{"compound": "tetragonal Rb3CsS2", "space_group": "P-4m2, #115", "method": "LDA (VWN)", "hole effective mass (harmonic mean over directions) [mₑ]": 2.033}